Simulation summary

crystal	symmetry	case	functional	result
FeNiSi2	P21	-	PET-OMat-S (machine-learned potential)	volume per atom 11 Å³/atom
tetragonal Ga3NAs2	I-4m2	(100) surface, t_film = 3.8 Å	DFT (PBE)	specific surface energy 0.4 J m-2